Simulation summary

| compound | system | theory | remark | shift on doping of the lowest level into which the valence band edge splits [eV] | spectral weight of the lowest level into which the valence band edge splits [%] | shift on doping of the second-lowest level into which the valence band edge splits [eV] | spectral weight of the second-lowest level into which the valence band edge splits [%] | shift on doping of the third-lowest level into which the valence band edge splits [eV] | spectral weight of the third-lowest level into which the valence band edge splits [%] |
|---|---|---|---|---|---|---|---|---|---|
| β-Ga2O3:B (C2/m, [B] = 6.3×10²⁰ cm⁻³, on 1.67% of Ga sites) | periodic array of neutral dopants, site beside 4 O, at the undoped r2SCAN lattice, site symmetry m, no spin-orbit coupling | r²SCAN | not checked against measurements; another form is close in energy, and other methods may prefer it | -0.091 | 11 | 0.008 | 77 | 0.126 | 7 |